| Formula | Space group | Case | Theory | Result |
|---|---|---|---|---|
| PbMoTaHf | C2/m, monoclinic | (001) slab | the study of adsorption in HSE06 (starting from r2SCAN's structures) | adsorption energy of H by HSE06 0.72 eV |
| Ni6PtGe | Fm-3m | - | r2SCAN | theoretical band gap 0.00 eV |